When Ba_Al in Y3Al5O12 garnet (at the 24d position, 4 × O at ⟨d⟩ = 1.77 Å) is calculated with DFT-r2SCAN (remark: this charge state isn't settled), the Bader charge on Ba for defect charge state q = +3 is 1.53 e, the Bader charge on Ba for defect charge state q = +1 is 1.48 e and the Bader charge on Ba for defect charge state q = -1 is 1.44 e. When a top Ba atom (originally bonded to 7 F) carrying 1 HCOO (the surface has 1 F fewer) on BaF2 (111) surface (surface area of 1.48 nm² per cell) is calculated with r²SCAN+rVV10, the atomic charge of Ba from Bader analysis is 1.71 e, the total ligand charge by Bader partitioning is -0.88 e, the Δz of the Ba atom (positive outward) is 0.02 Å, the shortest Ba–surface bond length is 2.59 Å and the number of surface bonds retained by the Ba atom is 6.